Computed values

With PBEsol on HSE06 geometries, we obtain for a single vacancy next to Mg on a lattice site in cubic diamond (C) (charge +1, spin 3/2, about C2h symmetry, nucleus: C with 4 C at 1.54 to 1.56 Å, 4.46 Å from the atom with the most spin, mean of 8 alike) (remark: a state with opposed spins is lower; the ground state is unsure; not a gapped ground state in this method) an isotropic ¹³C hyperfine coupling a of 4.69 MHz, an axial ¹³C hyperfine coupling b (A∥ = a + 2b) of 0.93 MHz and a net spin on the atom (in its Voronoi cell) of 0.020 electrons. Calculations on Tc on the Si site in 4H-SiC (4H polytype, charge 0, spin 1/2, on the quasi-cubic site of Si, about C1 symmetry, nucleus: C with 3 Si at 1.87 to 1.88 Å and 1 Tc at 2.04 Å, 2.04 Å from the atom with the most spin) with PBEsol on HSE06 geometries yield an isotropic ¹³C hyperfine coupling a of -10.4 MHz, an axial ¹³C hyperfine coupling b (A∥ = a + 2b) of 2.04 MHz and a net spin on the atom (in its Voronoi cell) of 0.023 electrons.